{"compound": "ScSbSTe2", "space_group": "R3m", "method": "PBE+D3(BJ)", "computed energy band gap [eV]": 0.7}
{"compound": "3C-GaP", "system": "at p = 4 GPa", "method": "HSE06@PBE", "computed energy band gap [eV]": 2.3, "observed": "GaP (zincblende, F-43m) at ambient pressure: band gap = 2.25 eV (300 K)"}
{"compound": "CaSrTi2O6", "space_group": "Pmm2", "method": "PBE", "V/N [Å3/atom]": 12}
{"compound": "cubic Gd-Pt compound GdPt3", "space_group": "Pm-3m, cubic", "system": "at the lattice parameters of GdIr3", "method": "LDA", "computed energy band gap [eV]": 0.0}